{"compound": "4H-SiC", "space_group": "P6_3mc, hexagonal", "system": "P63mc before relaxation", "method": "DFT-PBE", "remark": "doubtful: it includes the strain energy of another functional's geometry", "relative energy vs. the R3m polymorph [meV per atom]": 0.14}
{"compound": "cubic KNbO3", "space_group": "Pm-3m, cubic", "method": "DFT-PBE", "relative energy vs. the R3m polymorph [meV per atom]": 14.26}